Simulation summary

Formula, System, Theory, Remark, Lattice constant along the metal-oxygen chain axis [Å], Lattice constant along the halogen-bridged axis [Å], Separation of the two outermost atomic planes [Å], Metal dimerization (long minus short metal-metal distance across the halogen bridges) [Å], in-plane P_2D [pC/m], Mean effective charge of a metal cation over its polar off-centre shift [e]
an NbOI2-type monolayer of NbOCl2, "at +2% strain along the halogen-bridged axis with the other axis held, relaxed from a polar start", LDA, not checked against measurements, 3.821, 6.722, 3.83, 0.836, 75, 10.7